formula	system	functional	remark	result
Ge–Ge bond-breaking reaction between water and GeH(GeH₃)₂-GeH₃ (a cluster representing germanium) under aqueous conditions with NH₃ as the assisting species	3 more waters included explicitly, 1 mol dm⁻³ etchant, proceeds directly with no adduct	ωB97M-V/C-PCM//B3LYP-D4	this method missed its lab check; ωB97M-V's barriers for Ge and SiGe are far above those from measured etch rates	Gibbs energy barrier at 25 °C (largest rise from the reactants or any minimum reached first) 150.0 kJ/mol; log10 of the Eyring rate per bond in s⁻¹ (25 °C, 1 mol/L of etchant) -13.5
cleavage of the Si–N bond of the silicon nitride cluster model Si(NH₂)₃-NH₂ by HF in aqueous solution	microsolvated by 4 extra waters, 1 mol/L etchant, associative route	ωB97M-V/SMD//B3LYP-D4	this method missed its lab check; ωB97M-V's Si-N barriers are far below those from measured etch rates	Gibbs energy barrier at 25 °C (largest rise from the reactants or any minimum reached first) 18.0 kJ/mol; log10 of the Eyring rate per bond in s⁻¹ (25 °C, 1 mol/L of etchant) 9.6
the aqueous oxidation of the Si-H bond of SiH(GeH3)2-H (a cluster model of SiGe) by H2O2 with HF	3 further explicit waters, etchant at 1 mol/L, its parts already together, an alternative to the lowest path found, one-step oxidation	LC-ωPBE-D3(BJ)/SMD//B3LYP-D4	this method missed its lab check	Gibbs energy barrier at 25 °C (largest rise from the reactants or any minimum reached first) 178.5 kJ/mol
the aqueous cleavage of the Si-O bond of Si(OH)2-O in the ring Si(OH)2O(SiH2O)2 (a cluster model of strained SiO2) by HF with H3PO4	3 further explicit waters, etchant at 1 mol/L, its parts already together, associative path	PBE0-D3(BJ)/SMD//B3LYP-D4	this method missed its lab check	Gibbs energy barrier at 25 °C (largest rise from the reactants or any minimum reached first) 52.7 kJ/mol; log10 of the Eyring rate per bond in s⁻¹ (25 °C, 1 mol/L of preassociated etchant) 3.6
the aqueous cleavage of the Ge-H bond of GeH2(SiH3)-H (a cluster model of SiGe) by water (helped by H3PO4)	3 further explicit waters, etchant at 1 mol/L, direct path with no adduct	ωB97M-V/SMD//B3LYP-D4	this method missed its lab check; ωB97M-V's barriers for Ge and SiGe are far above those from measured etch rates	Gibbs energy barrier at 25 °C (largest rise from the reactants or any minimum reached first) 156.4 kJ/mol; log10 of the Eyring rate per bond in s⁻¹ (25 °C, 1 mol/L of etchant) -14.6; log10 of the second-order Eyring rate constant per bond in L mol⁻¹ s⁻¹ (25 °C, dilute limit) -14.6
oxidation of the Si-Ge bond of SiH₂(OH)-GeH₃, a molecular model of SiGe, by CH₃C(O)OOH with HF in aqueous solution	nonconcerted oxidation, 3 additional explicit H₂O, 1 M preformed etchant complex	PBE0-D3(BJ)/SMD//B3LYP-D4	this method missed its lab check; ωB97M-V's barriers for Ge and SiGe are far above those from measured etch rates	Gibbs energy barrier at 25 °C (largest rise from the reactants or any minimum reached first) 80.0 kJ/mol; log10 of the Eyring rate per bond in s⁻¹ (25 °C, 1 mol/L of preassociated etchant) -1.2
the aqueous cleavage of the Mo-O bond of MoO2(OH)-OMoO2OH (a cluster model of MoO3) by HF2⁻	no further explicit waters, etchant at 1 mol/L, a path on which the metal first binds the new group	LC-ωPBE-D3(BJ)/SMD//B3LYP-D4	this method missed its lab check; another path, with a much lower barrier, may be taken instead; the metal has fewer neighbors than in many solids, so may react far more easily than its film; the metal may hold too few waters; with so few waters the barrier may be far off; ωB97M-V's barriers on metals are below measured ones; forms with a further bridge, which can be much lower, were left out	Gibbs energy barrier at 25 °C (largest rise from the reactants or any minimum reached first) 15.1 kJ/mol; log10 of the Eyring rate per bond in s⁻¹ (25 °C, 1 mol/L of etchant) 10.1
acidic hydrolysis of Ge(OH)₃-OH at the Ge-O bond by H₃O⁺ in aqueous solution	microsolvated by 3 extra waters, 1 mol/L etchant, associative route, not the most favorable path found	ωB97M-V/C-PCM//B3LYP-D4	this method missed its lab check; probably too high, as the hydronium must stay beside the bond	Gibbs energy barrier at 25 °C (largest rise from the reactants or any minimum reached first) 49.5 kJ/mol
Si–O bond cleavage in Si(OH)F₂-OSi(OH)₃ (SiO₂ cluster model) by HF with H₃PO₄ in aqueous solution	associative mechanism, not the lowest pathway located, 3 additional explicit waters, preformed etchant complex at 1 mol/L	r2SCAN-D4/SMD//B3LYP-D4	this method missed its lab check	Gibbs energy barrier at 25 °C (largest rise from the reactants or any minimum reached first) 33.1 kJ/mol
Si–O bond cleavage in Si(OH)₃-OTi(OH)₃ (titanium silicate cluster model) by HF in aqueous solution	microsolvated by 3 extra waters, 1 mol/L etchant, associative route	ωB97M-V/C-PCM//B3LYP-D4	this method missed its lab check; the metal has fewer neighbors than in many solids, so may react far more easily than its film; the metal may hold too few waters; forms with a further bridge, which can be much lower, were left out	Gibbs energy barrier at 25 °C (largest rise from the reactants or any minimum reached first) 37.5 kJ/mol; log10 of the Eyring rate per bond in s⁻¹ (25 °C, 1 mol/L of etchant) 6.2
aqueous cleavage of the Si-O bond of SiH(CH₃)₂-OSiH₃ (a cluster model of a silylated oxide or low-k film) by HF with H₃O⁺	extra explicit H2O: 3, etchant: 1 mol/L, preassociated, pathway: direct, no adduct	PBE0-D3(BJ)/SMD//B3LYP-D4	this method missed its lab check	Gibbs energy barrier at 25 °C (largest rise from the reactants or any minimum reached first) 74.5 kJ/mol; log10 of the Eyring rate per bond in s⁻¹ (25 °C, 1 mol/L of preassociated etchant) -0.3
SiON wet-etch step in which H₂F₃⁻ cleaves the Si-N bond of the model cluster Si(OSiH₃)(NH₂)₂-NHSiH₃ in water	microsolvated by 3 extra waters, 1 mol/L etchant, associative route	PBE0-D3(BJ)/SMD//B3LYP-D4	this method missed its lab check; probably overstates the barrier, as another protonated group would leave first; ωB97M-V's Si-N barriers are far below those from measured etch rates	Gibbs energy barrier at 25 °C (largest rise from the reactants or any minimum reached first) 56.8 kJ/mol; log10 of the Eyring rate per bond in s⁻¹ (25 °C, 1 mol/L of etchant) 2.9
the aqueous cleavage of the Si-H bond of Si(SiH3)(OH)2-H (a cluster model of silicon) by acid hydrolysis with H3O⁺	3 further explicit waters, etchant at 1 mol/L, direct path with no adduct	ωB97M-V/SMD//B3LYP-D4	this method missed its lab check; probably too high, as the hydronium must stay beside the bond	Gibbs energy barrier at 25 °C (largest rise from the reactants or any minimum reached first) 113.7 kJ/mol; log10 of the Eyring rate per bond in s⁻¹ (25 °C, 1 mol/L of etchant) -7.1; log10 of the second-order Eyring rate constant per bond in L mol⁻¹ s⁻¹ (25 °C, dilute limit) -7.1
F⁻ attack on a SiH₂F-GeH₃ cluster representing SiGe with Si–Ge bond rupture in aqueous medium	microsolvated by 3 extra waters, 1 mol/L etchant, associative route	ωB97M-V/SMD//B3LYP-D4	this method missed its lab check; ωB97M-V's barriers for Ge and SiGe are far above those from measured etch rates	Gibbs energy barrier at 25 °C (largest rise from the reactants or any minimum reached first) 34.2 kJ/mol; log10 of the Eyring rate per bond in s⁻¹ (25 °C, 1 mol/L of etchant) 6.8; log10 of the second-order Eyring rate constant per bond in L mol⁻¹ s⁻¹ (25 °C, dilute limit) 7.1
aqueous cleavage of the Ga-O bond of Ga(OH)2(H2O)-OZn(OH)(H2O)2 (a cluster model of an oxide of In, Ga, Zn or Sn, such as IGZO or ITO) by HF with H3O⁺	3 more waters included explicitly, 1 mol dm⁻³ etchant with its components already associated, metal first takes up the new ligand	r2SCAN-D4/SMD//B3LYP-D4	this method missed its lab check; the metal has fewer neighbors than in many solids, so may react far more easily than its film; the metal may hold too few waters; ωB97M-V's barriers on metals are below measured ones; forms with a further bridge, which can be much lower, were left out	Gibbs energy barrier at 25 °C (largest rise from the reactants or any minimum reached first) 34.1 kJ/mol; log10 of the Eyring rate per bond in s⁻¹ (25 °C, 1 mol/L of preassociated etchant) 6.8
the aqueous oxidation of the Si-Sb bond of SiH2(OH)-SbH2 (a cluster model of antimony-doped silicon) by ClO⁻	3 further explicit waters, etchant at 1 mol/L, a second alternative to the lowest path found, multistep oxidation	LC-ωPBE-D3(BJ)/SMD//B3LYP-D4	this method missed its lab check; only the oxidant's O transfer was searched, and its Cl transfer may be much faster	Gibbs energy barrier at 25 °C (largest rise from the reactants or any minimum reached first) 40.6 kJ/mol